Computed values

Q: What does DFT-PBE give for Nb4GaS8 in F-43m?
A: The spin magnetic moment μ_S on the niobium atom is 0.00 μB.